Computed values

Compound	Symmetry	System	Method	Mean density of states in a window of roughly ±0.4 eV centred on E_F [states/eV per atom]
LuLaPt2Bi2	#160	-	r2SCAN+rVV10	0.076
WMoN2	#25	neutral N vacancy defect (next to 4 Mo and 2 W), periodic cell with 32 atoms	PBEsol	0.469
Co3Ni2Si10	#12	Fe on the Co site (site 2 of 2), 1 out of 6	r2SCAN	0.237
Ta3Nb3As2P4	#8	Hf on the Ta site (site 2 of 3), 11.1% Hf-doped	PBE	0.274
Ti3CN2	#164	neutral Ti vacancy defect (next to 6 N), periodic cell with 24 atoms	PBEsol	0.243
kappa-Hf9W4S	-	neutral interstitial S, periodic cell with 28 atoms	PBEsol	0.791
Nb5C2N3	#187	-	r2SCAN	0.406
ZrTiSi2	#31	-	PBE	0.386